r²SCAN+rVV10 run on WF6 on a free-standing MoS2 monolayer, molecular adsorption, coverage 0.72 nm⁻² finished: net Bader charge on the adsorbate = -0.04 e, vacuum level shift on adsorption = -0.01 eV